Calculated properties

| Compound | Case | Method | Remark | d(Br_ads–Mo_surf), shortest [Å] |
|---|---|---|---|---|
| bromine adatom on bromine-precovered molybdenum (110) (5.3 × 10¹⁴ preadsorbed atoms/cm²) | 1.12 nm² surface supercell | rev-vdW-DF2 | the layer rearranges into a higher form than its reference, and a lower one may exist | 2.60 |